{"formula": "tetragonal Sr5OSe4", "sg": "I4, #79", "xc": "r²SCAN+rVV10", "Sr c-axis RMS displacement at 298 K [Å]": 0.101, "rms thermal displacement of Sr atoms normal to the c axis at 298 K [Å]": 0.109, "O c-axis RMS displacement at 298 K [Å]": 0.112, "rms thermal displacement of O atoms normal to the c axis at 298 K [Å]": 0.141, "Se c-axis RMS displacement at 298 K [Å]": 0.097, "rms thermal displacement of Se atoms normal to the c axis at 298 K [Å]": 0.095}
{"formula": "α-SrCN2", "sg": "Pnma", "xc": "r²SCAN", "rms displacement of N along the a axis at 298 K [Å]": 0.123, "RMS atomic displacement (N, b axis, 298 K) [Å]": 0.127, "N c-axis RMS displacement at 298 K [Å]": 0.108}
{"formula": "orthorhombic Ba2Bi2O7", "sg": "Imma, #74", "xc": "r²SCAN", "rms displacement of O along the a axis at 298 K [Å]": 0.090, "RMS atomic displacement (O, b axis, 298 K) [Å]": 0.102, "O c-axis RMS displacement at 298 K [Å]": 0.096}
{"formula": "Ba3MgRu2O9", "sg": "P-3m1", "xc": "r²SCAN", "Ba c-axis RMS displacement at 298 K [Å]": 0.071, "rms thermal displacement of Ba atoms normal to the c axis at 298 K [Å]": 0.071, "Mg c-axis RMS displacement at 298 K [Å]": 0.072, "rms thermal displacement of Mg atoms normal to the c axis at 298 K [Å]": 0.073, "Ru c-axis RMS displacement at 298 K [Å]": 0.051, "rms thermal displacement of Ru atoms normal to the c axis at 298 K [Å]": 0.052}
{"formula": "orthorhombic Li4Sm3Ge4", "sg": "Immm, #71", "xc": "r²SCAN", "rms displacement of Li along the a axis at 298 K [Å]": 0.109, "RMS atomic displacement (Li, b axis, 298 K) [Å]": 0.111, "Li c-axis RMS displacement at 298 K [Å]": 0.117, "rms displacement of Sm along the a axis at 298 K [Å]": 0.078, "RMS atomic displacement (Sm, b axis, 298 K) [Å]": 0.090, "Sm c-axis RMS displacement at 298 K [Å]": 0.078}
{"formula": "monoclinic Sb2O5", "sg": "C2/c, #15", "xc": "r²SCAN", "rms displacement of Sb along the a axis at 298 K [Å]": 0.055, "RMS atomic displacement (Sb, b axis, 298 K) [Å]": 0.056, "Sb c-axis RMS displacement at 298 K [Å]": 0.053, "rms displacement of O along the a axis at 298 K [Å]": 0.077, "RMS atomic displacement (O, b axis, 298 K) [Å]": 0.074, "O c-axis RMS displacement at 298 K [Å]": 0.074}
{"formula": "rhombohedral ZnMn3Cr8S16", "sg": "R3m, #160", "xc": "r²SCAN", "S c-axis RMS displacement at 298 K [Å]": 0.081, "rms thermal displacement of S atoms normal to the c axis at 298 K [Å]": 0.080}
{"formula": "monoclinic Sr2YNbO6", "sg": "P21/c, #14", "xc": "r²SCAN", "rms displacement of Nb along the a axis at 298 K [Å]": 0.058, "RMS atomic displacement (Nb, b axis, 298 K) [Å]": 0.058, "Nb c-axis RMS displacement at 298 K [Å]": 0.058, "rms displacement of O along the a axis at 298 K [Å]": 0.090, "RMS atomic displacement (O, b axis, 298 K) [Å]": 0.093, "O c-axis RMS displacement at 298 K [Å]": 0.092}
{"formula": "CuMn(PO4)2", "sg": "P21/m", "xc": "r²SCAN+U", "rms displacement of Cu along the a axis at 298 K [Å]": 0.102, "RMS atomic displacement (Cu, b axis, 298 K) [Å]": 0.068, "Cu c-axis RMS displacement at 298 K [Å]": 0.083, "rms displacement of Mn along the a axis at 298 K [Å]": 0.116, "RMS atomic displacement (Mn, b axis, 298 K) [Å]": 0.074, "Mn c-axis RMS displacement at 298 K [Å]": 0.083}
{"formula": "SnVO4", "sg": "Cmmm", "xc": "r²SCAN+U", "rms displacement of O along the a axis at 298 K [Å]": 0.072, "RMS atomic displacement (O, b axis, 298 K) [Å]": 0.075, "O c-axis RMS displacement at 298 K [Å]": 0.064}
{"formula": "tetragonal CaCuMg30O32", "sg": "P4/mmm, #123", "xc": "r²SCAN", "Ca c-axis RMS displacement at 298 K [Å]": 0.059, "rms thermal displacement of Ca atoms normal to the c axis at 298 K [Å]": 0.056, "Cu c-axis RMS displacement at 298 K [Å]": 0.054, "rms thermal displacement of Cu atoms normal to the c axis at 298 K [Å]": 0.068, "Mg c-axis RMS displacement at 298 K [Å]": 0.063, "rms thermal displacement of Mg atoms normal to the c axis at 298 K [Å]": 0.065}
{"formula": "triple perovskite Ba3NiNb2O9", "xc": "r²SCAN+U", "O c-axis RMS displacement at 298 K [Å]": 0.082, "rms thermal displacement of O atoms normal to the c axis at 298 K [Å]": 0.082}
{"formula": "triclinic PtInF6", "sg": "P-1, #2", "xc": "r²SCAN", "rms displacement of F along the a axis at 298 K [Å]": 0.125, "RMS atomic displacement (F, b axis, 298 K) [Å]": 0.133, "F c-axis RMS displacement at 298 K [Å]": 0.145}
{"formula": "tetragonal Ba2Ca2As2O", "sg": "I4/mmm, #139", "xc": "r²SCAN+rVV10", "Ba c-axis RMS displacement at 298 K [Å]": 0.096, "rms thermal displacement of Ba atoms normal to the c axis at 298 K [Å]": 0.101, "Ca c-axis RMS displacement at 298 K [Å]": 0.104, "rms thermal displacement of Ca atoms normal to the c axis at 298 K [Å]": 0.089, "As c-axis RMS displacement at 298 K [Å]": 0.093, "rms thermal displacement of As atoms normal to the c axis at 298 K [Å]": 0.092}
{"formula": "orthorhombic KCu2NbS4", "sg": "Ama2, #40", "xc": "r²SCAN", "rms displacement of Nb along the a axis at 298 K [Å]": 0.119, "RMS atomic displacement (Nb, b axis, 298 K) [Å]": 0.132, "Nb c-axis RMS displacement at 298 K [Å]": 0.094, "rms displacement of S along the a axis at 298 K [Å]": 0.159, "RMS atomic displacement (S, b axis, 298 K) [Å]": 0.157, "S c-axis RMS displacement at 298 K [Å]": 0.122}
{"formula": "CaV2(PO4)3", "sg": "C2", "xc": "r²SCAN+U", "rms displacement of P along the a axis at 298 K [Å]": 0.064, "RMS atomic displacement (P, b axis, 298 K) [Å]": 0.064, "P c-axis RMS displacement at 298 K [Å]": 0.067, "rms displacement of O along the a axis at 298 K [Å]": 0.103, "RMS atomic displacement (O, b axis, 298 K) [Å]": 0.104, "O c-axis RMS displacement at 298 K [Å]": 0.101}
{"formula": "monoclinic CuTh2(PO4)3", "sg": "C2/c, #15", "xc": "r²SCAN", "rms displacement of P along the a axis at 298 K [Å]": 0.074, "RMS atomic displacement (P, b axis, 298 K) [Å]": 0.069, "P c-axis RMS displacement at 298 K [Å]": 0.082, "rms displacement of O along the a axis at 298 K [Å]": 0.108, "RMS atomic displacement (O, b axis, 298 K) [Å]": 0.103, "O c-axis RMS displacement at 298 K [Å]": 0.119}
{"formula": "BaSr4Au2O8", "sg": "I4/mmm", "xc": "r²SCAN", "O c-axis RMS displacement at 298 K [Å]": 0.098, "rms thermal displacement of O atoms normal to the c axis at 298 K [Å]": 0.094}
{"formula": "orthorhombic Ba2GeS3F2", "sg": "Pnma, #62", "xc": "r²SCAN", "rms displacement of S along the a axis at 298 K [Å]": 0.103, "RMS atomic displacement (S, b axis, 298 K) [Å]": 0.105, "S c-axis RMS displacement at 298 K [Å]": 0.118, "rms displacement of F along the a axis at 298 K [Å]": 0.110, "RMS atomic displacement (F, b axis, 298 K) [Å]": 0.113, "F c-axis RMS displacement at 298 K [Å]": 0.115}
{"formula": "BaCr2S4", "sg": "Pmmn", "xc": "r²SCAN", "rms displacement of Ba along the a axis at 298 K [Å]": 0.113, "RMS atomic displacement (Ba, b axis, 298 K) [Å]": 0.087, "Ba c-axis RMS displacement at 298 K [Å]": 0.107, "rms displacement of Cr along the a axis at 298 K [Å]": 0.075, "RMS atomic displacement (Cr, b axis, 298 K) [Å]": 0.086, "Cr c-axis RMS displacement at 298 K [Å]": 0.073}
{"formula": "RbSmP4O12", "sg": "C2/c", "xc": "r²SCAN", "rms displacement of P along the a axis at 298 K [Å]": 0.074, "RMS atomic displacement (P, b axis, 298 K) [Å]": 0.088, "P c-axis RMS displacement at 298 K [Å]": 0.081, "rms displacement of O along the a axis at 298 K [Å]": 0.104, "RMS atomic displacement (O, b axis, 298 K) [Å]": 0.112, "O c-axis RMS displacement at 298 K [Å]": 0.109}
{"formula": "Cu2MnGaSe4", "sg": "I-42m", "xc": "r²SCAN", "Se c-axis RMS displacement at 298 K [Å]": 0.107, "rms thermal displacement of Se atoms normal to the c axis at 298 K [Å]": 0.107}
{"formula": "rhombohedral Sr7Hf(BO3)6", "sg": "R-3, #148", "xc": "r²SCAN", "O c-axis RMS displacement at 298 K [Å]": 0.102, "rms thermal displacement of O atoms normal to the c axis at 298 K [Å]": 0.112}
{"formula": "rhombohedral CaZn(CO3)2", "sg": "R-3, #148", "xc": "r²SCAN", "Ca c-axis RMS displacement at 298 K [Å]": 0.086, "rms thermal displacement of Ca atoms normal to the c axis at 298 K [Å]": 0.093, "Zn c-axis RMS displacement at 298 K [Å]": 0.091, "rms thermal displacement of Zn atoms normal to the c axis at 298 K [Å]": 0.084, "C c-axis RMS displacement at 298 K [Å]": 0.088, "rms thermal displacement of C atoms normal to the c axis at 298 K [Å]": 0.079}
{"formula": "inverse spinel CoGa2O4", "sg": "Imma, #74", "xc": "r²SCAN+U", "rms displacement of Co along the a axis at 298 K [Å]": 0.066, "RMS atomic displacement (Co, b axis, 298 K) [Å]": 0.064, "Co c-axis RMS displacement at 298 K [Å]": 0.064, "rms displacement of Ga along the a axis at 298 K [Å]": 0.064, "RMS atomic displacement (Ga, b axis, 298 K) [Å]": 0.059, "Ga c-axis RMS displacement at 298 K [Å]": 0.059}
{"formula": "Ba3Fe2SnO9", "sg": "P-3m1", "xc": "r²SCAN+U", "Ba c-axis RMS displacement at 298 K [Å]": 0.070, "rms thermal displacement of Ba atoms normal to the c axis at 298 K [Å]": 0.070, "Fe c-axis RMS displacement at 298 K [Å]": 0.062, "rms thermal displacement of Fe atoms normal to the c axis at 298 K [Å]": 0.065, "Sn c-axis RMS displacement at 298 K [Å]": 0.057, "rms thermal displacement of Sn atoms normal to the c axis at 298 K [Å]": 0.055}
{"formula": "triclinic In2CrF5", "sg": "P-1, #2", "xc": "r²SCAN+U+rVV10", "rms displacement of In along the a axis at 298 K [Å]": 0.162, "RMS atomic displacement (In, b axis, 298 K) [Å]": 0.161, "In c-axis RMS displacement at 298 K [Å]": 0.177, "rms displacement of Cr along the a axis at 298 K [Å]": 0.101, "RMS atomic displacement (Cr, b axis, 298 K) [Å]": 0.087, "Cr c-axis RMS displacement at 298 K [Å]": 0.113}
{"formula": "orthorhombic SrGa4O7", "sg": "Pmn21, #31", "xc": "r²SCAN", "rms displacement of O along the a axis at 298 K [Å]": 0.098, "RMS atomic displacement (O, b axis, 298 K) [Å]": 0.121, "O c-axis RMS displacement at 298 K [Å]": 0.114}
{"formula": "monoclinic Pa2N3Cl", "sg": "C2/m, #12", "xc": "r²SCAN+rVV10", "rms displacement of Pa along the a axis at 298 K [Å]": 0.079, "RMS atomic displacement (Pa, b axis, 298 K) [Å]": 0.058, "Pa c-axis RMS displacement at 298 K [Å]": 0.061, "rms displacement of N along the a axis at 298 K [Å]": 0.091, "RMS atomic displacement (N, b axis, 298 K) [Å]": 0.081, "N c-axis RMS displacement at 298 K [Å]": 0.077}
{"formula": "tetragonal BaCa3Se4", "sg": "P4/mmm, #123", "xc": "r²SCAN+rVV10", "Ba c-axis RMS displacement at 298 K [Å]": 0.102, "rms thermal displacement of Ba atoms normal to the c axis at 298 K [Å]": 0.088, "Ca c-axis RMS displacement at 298 K [Å]": 0.099, "rms thermal displacement of Ca atoms normal to the c axis at 298 K [Å]": 0.113, "Se c-axis RMS displacement at 298 K [Å]": 0.109, "rms thermal displacement of Se atoms normal to the c axis at 298 K [Å]": 0.102}
{"formula": "hexagonal Dy3BeCrS7", "sg": "P63, #173", "xc": "r²SCAN", "S c-axis RMS displacement at 298 K [Å]": 0.082, "rms thermal displacement of S atoms normal to the c axis at 298 K [Å]": 0.087}
{"formula": "Na3NpO4(OH)2·2H2O", "sg": "P21/c", "xc": "r²SCAN", "rms displacement of O along the a axis at 298 K [Å]": 0.128, "RMS atomic displacement (O, b axis, 298 K) [Å]": 0.157, "O c-axis RMS displacement at 298 K [Å]": 0.131, "rms displacement of H along the a axis at 298 K [Å]": 0.160, "RMS atomic displacement (H, b axis, 298 K) [Å]": 0.180, "H c-axis RMS displacement at 298 K [Å]": 0.177}